| crystal | space group | system | method | remark | result |
|---|---|---|---|---|---|
| Ir | Fm-3m | Al migration by the vacancy mechanism, on Ir's site, paired with a vacancy of Ir | optB86b-vdW on r²SCAN geometries | the same calculation in r2SCAN missed its lab check on differences between solutes | activation energy of diffusion with equilibrium vacancies 4.11 eV; activation energy of diffusion at a fixed vacancy concentration 2.36 eV |
| V2AlC (vanadium aluminum carbide) | P63/mmc | vacancy-assisted cobalt migration, substituting for Al, as a complex with a vacant Al site | DFT (r2SCAN) | this method missed its lab check; diffusion in real samples may be far faster | activation energy of diffusion with equilibrium vacancies (against bulk Al) 4.07 eV |
| CoSi2 (cobalt disilicide) | Fm-3m | vacancy-assisted copper migration, at a Co lattice site with a paired Co vacancy, rich limits bounded by the pure elements or by spontaneously forming vacancies, no competing compounds included | optB86b-vdW on r²SCAN geometries | the same calculation in r2SCAN missed its lab check; an upper bound; diffusion in real samples may be far faster | activation energy of diffusion with equilibrium vacancies (Co-rich) 4.65 eV; activation energy of diffusion with equilibrium vacancies (Si-rich) 3.31 eV |
| MoSi2 | I4/mmm | Ag migration by the vacancy mechanism, on Mo's site, paired with a vacancy of Mo, rich limits set by the pure elements or spontaneous vacancies, ignoring other compounds | DFT (r2SCAN) | this method missed its lab check; may not be converged with the cell's size; an upper bound; diffusion in real samples may be far faster | activation energy of diffusion with equilibrium vacancies (Mo-rich) 10.09 eV; activation energy of diffusion with equilibrium vacancies (Si-rich) 8.68 eV |
| ZrN (zirconium nitride) | Fm-3m | vacancy-assisted manganese migration, at a N lattice site with a paired N vacancy, rich limits bounded by the pure elements or by spontaneously forming vacancies, no competing compounds included | RPBE on r²SCAN geometries | the same calculation in r2SCAN missed its lab check; diffusion in real samples may be far faster | activation energy of diffusion with equilibrium vacancies (Zr-rich) 2.17 eV; activation energy of diffusion with equilibrium vacancies (N-rich) 4.14 eV |
| Ti2AlN | P63/mmc | vacancy-assisted tungsten migration, substituting for Al, as a complex with a vacant Al site | optB86b-vdW on r²SCAN geometries | the same calculation in r2SCAN missed its lab check; diffusion in real samples may be far faster | activation energy of diffusion with equilibrium vacancies (against bulk Al) 4.11 eV |
| TaC (tantalum carbide) | Fm-3m | vacancy-assisted gold migration, at a C lattice site with a paired C vacancy, rich limits bounded by the pure elements or by spontaneously forming vacancies, no competing compounds included | DFT (r2SCAN) | this method missed its lab check; diffusion in real samples may be far faster | activation energy of diffusion with equilibrium vacancies (Ta-rich) 3.43 eV; activation energy of diffusion with equilibrium vacancies (C-rich) 4.06 eV |
| TiB2 | P6/mmm | Ti migration by the vacancy mechanism, self-diffusion, rich limits set by the pure elements or spontaneous vacancies, ignoring other compounds | optB86b-vdW on r²SCAN geometries | the same calculation in r2SCAN missed its lab check; may not be converged with the cell's size; diffusion in real samples may be far faster | activation energy of diffusion with equilibrium vacancies (Ti-rich) 11.25 eV; activation energy of diffusion with equilibrium vacancies (B-rich) 7.96 eV |
| NiSi (nickel monosilicide) | Pnma | vacancy-assisted sodium migration, replacing silicon, paired with a vacancy on the Si sublattice, b shortest and c longest axis, rich limits from elemental solids or vacancy formation energy falling to zero, secondary compounds ignored | RPBE on r²SCAN geometries | the same calculation in r2SCAN missed its lab check; diffusion in real samples may be far faster | activation energy of diffusion with equilibrium vacancies (Ni-rich) 1.89 eV; activation energy of diffusion with equilibrium vacancies (Si-rich) 2.82 eV |
| TiTaN2 | I41/amd | vacancy-assisted aluminum migration, ordered alloy, substitutional on the N site, paired with a N vacancy | optB86b-vdW on r²SCAN geometries | the same calculation in r2SCAN missed its lab check; diffusion in real samples may be far faster | activation energy of diffusion with equilibrium vacancies (against N2) 3.49 eV |
| Al3Sc | Pm-3m | Co migration by the vacancy mechanism, on Al's site, paired with a vacancy of Al, rich limits set by the pure elements or spontaneous vacancies, ignoring other compounds | RPBE on r²SCAN geometries | the same calculation in r2SCAN missed its lab check; diffusion in real samples may be far faster | activation energy of diffusion with equilibrium vacancies (Al-rich) 2.73 eV; activation energy of diffusion with equilibrium vacancies (Sc-rich) 2.15 eV |
| Ta (tantalum) | Im-3m | vacancy-assisted silicon migration, substituting for Ta, as a complex with a vacant Ta site | optB86b-vdW on r²SCAN geometries | the same calculation in r2SCAN missed its lab check on differences between solutes | activation energy of diffusion with equilibrium vacancies 3.53 eV; activation energy of diffusion at a fixed vacancy concentration 0.34 eV |
| Ta2N (ditantalum nitride) | P-31m | vacancy-assisted ruthenium migration, at a Ta lattice site with a paired Ta vacancy, rich limits bounded by the pure elements or by spontaneously forming vacancies, no competing compounds included | RPBE on r²SCAN geometries | the same calculation in r2SCAN missed its lab check; diffusion in real samples may be far faster | activation energy of diffusion with equilibrium vacancies (Ta-rich) 4.93 eV; activation energy of diffusion with equilibrium vacancies (N-rich) 3.75 eV |
| WSi2 (tungsten disilicide) | I4/mmm | vacancy-assisted gold migration, at a Si lattice site with a paired Si vacancy, rich limits bounded by the pure elements or by spontaneously forming vacancies, no competing compounds included | PBEsol on r²SCAN geometries | the same calculation in r2SCAN missed its lab check; may not be converged with the cell's size; diffusion in real samples may be far faster | activation energy of diffusion with equilibrium vacancies (W-rich) 2.46 eV; activation energy of diffusion with equilibrium vacancies (Si-rich) 3.13 eV |
| W (tungsten) | Im-3m | vacancy-assisted molybdenum migration, substituting for W, as a complex with a vacant W site | RPBE on r²SCAN geometries | the same calculation in r2SCAN missed its lab check on differences between solutes | activation energy of diffusion with equilibrium vacancies 4.88 eV; activation energy of diffusion at a fixed vacancy concentration 1.64 eV |
| NiAl (nickel monoaluminide) | Pm-3m | vacancy-assisted tungsten migration, at an Al lattice site with a paired Al vacancy, rich limits bounded by the pure elements or by spontaneously forming vacancies, no competing compounds included | RPBE on r²SCAN geometries | the same calculation in r2SCAN missed its lab check; diffusion in real samples may be far faster | activation energy of diffusion with equilibrium vacancies (Ni-rich) 2.94 eV; activation energy of diffusion with equilibrium vacancies (Al-rich) 3.98 eV |